Simulation summary

- rock salt lead monoselenide in Fm-3m, (210) surface plane, half a plane of PbSe termination above PbSe: r2SCAN+rVV10 mean of the two principal surface stresses (tension positive) 0.2 N/m
- chromium(III) vanadate-III, (001) surface plane, half a plane of Cr termination above O: r2SCAN+U E<sub>surf</sub> 1.15 J/m²
- cinnabar (mercury(II) sulfide), In incorporated on the Hg sublattice: DD-RSH-CAM (remark: further charges may be stable) (+/-) charge transition level above the VBM 2.23 eV, (+/-) charge transition level below the CBM 0.12 eV
- Lu3AlO6 in Cmc21: r2SCAN with HSE06 band edges depth of the n-type pinning level below E<sub>C</sub> 0.34 eV
- orthorhombic Hf<sub>5</sub>C<sub>4</sub>N in Immm, dilute Al solute: r2SCAN (remark: it replaces Hf) heat of solution ΔH<sub>sol</sub> at the solubility limit 2.23 eV, volume change ΔV -3.5 Å³ per solute atom
- tetragonal HfTaC<sub>2</sub> in P4/mmm, (100) surface plane, half a plane of HfC termination above TaC: r2SCAN E<sub>surf</sub> 2.58 J/m²
- MgSeS (S content 75.6%) in F-43m, random alloy: HSE06 energy gap E<sub>g</sub> (VBM → CB at X) 4.55 eV
- gamma-copper divanadate, (001) surface plane, half a plane of Cu termination above O, 2 O and V, from the bulk band edges: r2SCAN VBM depth below vacuum 6.95 eV
- rhombohedral Y<sub>2</sub>Co<sub>17</sub> in R-3m, (11-20) surface plane, half a plane of Co termination above Y<sub>2</sub>Co<sub>5</sub>: r2SCAN WF 3.84 eV
- tetragonal Ag<sub>2</sub>BeSiS<sub>4</sub> in I-4, (001) surface plane, half a plane of AgBe termination above 2 S, from the bulk band edges: r2SCAN E<sub>vac</sub> − E<sub>CBM</sub> 3.74 eV
- tetragonal copper manganese arsenide in P4/nmm, (100) surface plane, half a plane of MnCuAs termination above MnCuAs: r2SCAN E<sub>surf</sub> 0.95 J/m²
- orthorhombic Th<sub>2</sub>O(PO<sub>4</sub>)<sub>2</sub> (dithorium oxide phosphate) in Cmce, vacant O site, site 4a at 0 0 0: r2SCAN with HSE06 band edges zero-phonon line energy E<sub>ZPL</sub> for capture of a hole by the defect with charge +1 3.54 eV, relaxation energy for hole capture in charge state +1 0.99 eV, average phonon energy for hole capture in charge state +1 68 meV, crossing-point barrier for nonradiative multiphonon hole capture by the center in charge state +1 1.65 eV, emission maximum assuming radiative hole capture by a center of charge +1 2.55 eV, free-to-bound emission linewidth at 300 K (hole capture in charge state +1) 0.66 eV
- monoclinic InNbO<sub>4</sub> (indium orthoniobate) in P2/c, Cl incorporated on the O sublattice, site 4g at 0.24 0.12 0.6: HSE06 zero-phonon line energy E<sub>ZPL</sub> for capture of a hole by the defect with charge 0 4.02 eV, relaxation energy for hole capture in charge state 0 0.96 eV, average phonon energy for hole capture in charge state 0 74 meV, lower bound on the HR factor for hole capture at charge 0 12.8, crossing-point barrier for nonradiative multiphonon hole capture by the center in charge state 0 2.46 eV, emission maximum assuming radiative hole capture by a center of charge 0 3.07 eV
- MgO, Cl migration by the vacancy mechanism, rock-salt, on O's site, paired with a vacancy of O, charge +1: RPA+ on HSE06's orbitals (remark: At the highest saddle the closed shell isn't the lowest electronic state; this method missed its lab check) migration energy for three-dimensional diffusion 4.88 eV
- CaNi5Ge3 in P4/mbm, (101) surface, ending in half a plane of Ni over 2 Ni and NiGe2: r2SCAN WF 4.10 eV
- SrZr0.375Sn0.625O3 in I4/mcm, random alloy: r2SCAN (remark: The cell didn't keep the structure that is given, since the atoms of one kind of site moved 0.33 Å together, so its values are those of a distorted form) ΔH<sub>f</sub> -2.90 eV/atom